Calculated properties

compound; case; method; remark; result
thermal ALD of RhSi on Si-terminated MnP-type RhSi(011) (axes b < a < c) from Rh(acac)3, then SiH3N(CH3)2; doses: 10 Pa for 2 s then 100 Pa for 10 s, with 5 s purges, acac: acetylacetonate; a mean-field microkinetic model on r²SCAN+rVV10//rev-vdW-DF2 (worse than guessing on published processes); "this model missed its lab check; growth from the precursor alone may be false; the model has no sink for the precursor's carbon, so any that stays limits growth; no growth of RhSi, with solid SiO2 favoured; that may be false, as this functional puts deposition too far uphill"; "net number of Rh atoms deposited per unit area per cycle at 300 °C 0.012 atoms/nm²; net number of Si atoms deposited per unit area per cycle at 300 °C 0.016 atoms/nm²"
RhCp(cod)/O2 thermal ALD process for Rh on Rh(111); doses: 10 Pa for 2 s then 100 Pa for 10 s, with 5 s purges, cod: 1,5-cyclooctadiene; a mean-field microkinetic model on rev-vdW-DF2 (worse than guessing on published processes); "this model missed its lab check; the model has no sink for the precursor's carbon, so any that stays limits growth; no growth of Rh, with solid C favoured; that may be false, as this functional puts deposition too far uphill"; net number of Rh atoms deposited per unit area per cycle at 100 °C 0.00 atoms/nm²